Computed values

crystal  space group  method  calculated band gap [eV]
AgNiVO$_{4}$  No. 62  r²SCAN+U  2.34